{"compound": "trigonal CaTe3Y2", "space_group": "P-3m1, No. 164", "method": "r2SCAN+rVV10", "optical transmission window width above the lowest-energy plasmon [eV]": 0.00, "hyperbolic window width ΔE [eV]": 0.55, "metric chroma (C*)": 18, "lightness in CIE L*a*b* colour space": 47, "colour coordinate a*": 17, "CIE b*": 6}
{"compound": "monoclinic BrGa2I", "space_group": "Cm, No. 8", "method": "r2SCAN+D4", "crystal density [g/cm^3]": 4.15}
{"compound": "hexagonal IrSiTh", "space_group": "P63/mmc, No. 194", "method": "PBEsol", "formation enthalpy [eV atom⁻¹]": -0.99}
{"compound": "tetragonal LaNbO4 (lanthanum niobate)", "space_group": "I41/a, No. 88", "system": "gap: HSE06", "method": "the Bethe-Salpeter equation (on r2SCAN's bands)", "lowest singlet exciton binding energy from the Bethe–Salpeter equation [eV]": 1.115, "energy separation from S1 to the first bright excitonic state [meV]": 98, "total oscillator strength f_tot of the first bright exciton [per nm³]": 0.24, "polarization-maximized oscillator strength of the lowest bright excitonic transition [per nm³]": 0.7, "E(S1) − E(T1) [meV]": 165.0}
{"compound": "monoclinic F8NSb", "space_group": "Cm, No. 8", "method": "r2SCAN+D4", "average volume per atom [Å^3/atom]": 15.1}
{"compound": "triclinic O7Se2W", "space_group": "P1, No. 1", "method": "r2SCAN+rVV10", "formation enthalpy [eV atom⁻¹]": -1.32}
{"compound": "Au2HgTl2Bi", "space_group": "Fmm2", "method": "r2SCAN", "crystal density [g/cm^3]": 13.42, "energy above the convex hull of competing phases [meV atom⁻¹]": 49, "cohesive energy [eV atom⁻¹]": 2.29, "electronic density of states at the Fermi level N(EF) [per eV per atom]": 0.42}
{"compound": "BaCdAs2O7", "space_group": "P-1", "method": "r2SCAN", "average volume per atom [Å^3/atom]": 14.7}
{"compound": "rhombohedral Ge7Sb2Se10", "space_group": "R-3m, No. 166", "method": "r2SCAN+rVV10", "crystal density [g/cm^3]": 5.48, "energy above the convex hull of competing phases [meV atom⁻¹]": 23, "cohesive energy [eV atom⁻¹]": 3.44, "electronic density of states at the Fermi level N(EF) [per eV per atom]": 0.00}
{"compound": "orthorhombic AlCF4MgN2Na", "space_group": "Pnma, No. 62", "method": "r2SCAN", "energy above the convex hull of competing phases [meV atom⁻¹]": 68}
{"compound": "ZnZrNI3", "space_group": "Pmmn", "method": "DD-RSH-CAM with spin-orbit coupling", "calculated minimum direct energy gap less the fundamental gap with the dielectric-dependent range-separated hybrid DD-RSH-CAM [eV]": 0.00}
{"compound": "TlSe-type KInS2", "space_group": "I4/mcm", "method": "r2SCAN+rVV10", "formation enthalpy [eV atom⁻¹]": -1.15}
{"compound": "cubic Cl6RbTa", "space_group": "F-43m, No. 216", "method": "HSE06", "calculated direct band gap [eV]": 3.86}
{"compound": "Li2CaHg", "space_group": "Fm-3m", "method": "r2SCAN+rVV10", "formation enthalpy [eV atom⁻¹]": -0.25}
{"compound": "hexagonal Mo3P2Si", "space_group": "P-6m2, No. 187", "system": "wavelength: 633, thickness: 10", "method": "r2SCAN", "metric chroma (C*)": 3, "integrated solar absorptance A_sol of an optically flat surface [%]": 51, "luminous transmittance in daylight (10 nm film) [%]": 29, "hyperbolic window width ΔE [eV]": 0.00, "reflectance contrast between polarisations at 633 nm [points]": 9}
{"compound": "CoScO3", "space_group": "R3c", "method": "HSE06", "calculated direct band gap [eV]": 3.50}